First-principles data

amorphous In-Ga-Zn-O (In:Ga:Zn = 1:4:1), O atom (bonded to 2 Ga and 1 Zn; 2.83 Å from the defect) at an O vacancy (charge 0; the missing O was bonded to 3 Ga; nearest metals Ga at 1.2 Å, Ga at 1.7 Å, Ga at 3.0 Å, Zn at 3.1 Å and Ga at 3.5 Å); LAK on r2SCAN geometries (remark: such values missed their lab check; a learned potential made the glass); ¹⁷O NMR quadrupolar coupling parameter C_Q: 3.94 MHz